Simulation summary

[r2SCAN] substitutional Al on the Ti site in amorphous TiB₂, mean value over the sites sampled (remark: a learned potential made the glass): Bader charge on the Al atom = 2.12 e, volume of the Bader basin of Al = 5.5 Å3, local magnetic moment of Al = 0.0 μB, nearest-neighbour distance from Al = 2.24 angstrom
[r²SCAN on r²SCAN+rVV10 geometries] bare, unpassivated (0001) surface of the α polymorph of Al₂O₃, surface Al atom (bonded to 3 O, and to I of the adsorbate; 0.5 Å above the adsorbate-free surface's top heavy atom) beside reacted HfI4 (split into HfI3 (on Al and O) and I (on Al)), surface concentration Γ = 0.73 nm⁻² (remark: other products may be lower): Bader atomic charge q(Al) in the electronic ground state = 2.44 e, Bader charge of Al with the core hole (hole charge included) = 2.63 e
[r2SCAN] W (No. 229), W-site Al at the energy barrier top for 1/2[11̄1] shear on (110): Bader charge of Al at the site nearest the fault plane = 1.58 e, shortest interatomic distance from Al at the site adjacent to the fault plane (closest site) = 2.723 angstrom, Bader charge on Al in the bulk-like region far from the fault = 1.59 e, nearest-neighbor distance of Al far from the fault = 2.768 angstrom, relaxation volume Ω_rel in the bulk-like region distant from the fault = -1.4 Å3
[r²SCAN on r²SCAN+rVV10 geometries] pristine Mo(110), Al atom (in C4H10AlO; bonded to O and C, and to 2 Mo of the surface) of reacted AlMe2(OiPr) (split into C4H10AlO (on Mo) and CH3 (on Mo)), surface concentration Γ = 0.89 nm⁻² (remark: other products may be lower): Bader atomic charge q(Al) in the electronic ground state = 1.59 e, Bader charge of Al with the core hole (hole charge included) = 0.86 e, number of electrons gained by the adsorbate on core-hole formation from Bader analysis, which overestimates the charge transfer = 1.56
[r2SCAN] stack of HfO₂ (monoclinic, (010) orientation) between TiN(001) electrodes with its oxygen content raised by 3.7 atoms/nm², added Al atom (bonded to 1 O at 1.84 Å and 5 N at 2.03 to 2.28 Å; in the electrode's outer plane) at Al on Ti's site (in the electrode's outer plane) in a stack (remark: one small model of the interface): net atomic charge of Al from Bader analysis of the ground state = 2.54 e
[r2SCAN] substitutional Al on the Ti site in amorphous Ti₄₂C₁₇N₄₁, mean value over the sites sampled (remark: a learned potential made the glass): Bader charge on the Al atom = 2.49 e, volume of the Bader basin of Al = 3.8 Å3, local magnetic moment of Al = 0.0 μB, nearest-neighbour distance from Al = 1.86 angstrom
[r²SCAN on r²SCAN+rVV10 geometries] pristine Ir(111), Al atom (bonded to 2 C, and to 3 Ir of the surface) of intact adsorbed AlEt3, surface concentration Γ = 0.98 nm⁻² (remark: partly dissociated, with a bond stretched by over 18%): Bader atomic charge q(Al) in the electronic ground state = 2.20 e, Bader charge of Al with the core hole (hole charge included) = 1.68 e, number of electrons gained by the adsorbate on core-hole formation from Bader analysis, which overestimates the charge transfer = 1.25
[r2SCAN] Ir1 O2 (No. 136), interstitial aluminum atom (Alᵢ): Bader charge on Al = 2.55 e, magnetic moment on the Al atom = 0.0 μB, relaxation volume ΔV_rel = 13.3 Å3, shortest aluminum-oxygen distance = 1.78 angstrom
[r²SCAN on r²SCAN+rVV10 geometries] Si(100)-(2×1), with one F on each dimer atom, Al atom (in AlCl2; bonded to 2 Cl, and to 2 F of the surface) of reacted AlCl3 (split into AlCl2F (with F from the slab, on F) and Cl (on Si)), coverage 0.85 per nm² (remark: other products may be lower): Bader atomic charge q(Al) in the electronic ground state = 2.44 e, Bader charge of Al with the core hole (hole charge included) = 2.72 e, number of electrons gained by the adsorbate on core-hole formation from Bader analysis, which overestimates the charge transfer = 0.25
[r2SCAN] N1 Ta1 (No. 187), aluminum diffusion by exchange with a vacancy, substitutional on the N site, paired with V_N: Q_B(Al, TS) from Bader charge analysis = 1.51 e, Al magnetic moment at the saddle point = 0.05 μB, relaxation volume at the saddle point = 15.5 Å3, d_min(Al-Ta) at the TS = 2.33 angstrom, d_min(Al-N) at the TS = 2.96 angstrom
[r2SCAN] substitutional Al on the Mo site in amorphous MoN, mean value over the sites sampled (remark: a learned potential made the glass): Bader charge on the Al atom = 2.38 e, volume of the Bader basin of Al = 4.2 Å3, local magnetic moment of Al = 0.0 μB, nearest-neighbour distance from Al = 1.88 angstrom
[r²SCAN on r²SCAN+rVV10 geometries] clean NiSi(010) surface (indexed in Pnma with b as the shortest axis), Al atom (in C4H10AlO; bonded to O and C, and to Ni and Si of the surface) of reacted AlMe2(OiPr) (split into C4H10AlO (on Ni and Si) and CH3 (on Si)), surface concentration Γ = 0.44 nm⁻² (remark: the thin slab distorts; the surface is metastable, as it has a lower form; other products may be lower): Bader atomic charge q(Al) in the electronic ground state = 2.08 e, Bader charge of Al with the core hole (hole charge included) = 1.20 e, number of electrons gained by the adsorbate on core-hole formation from Bader analysis, which overestimates the charge transfer = 1.71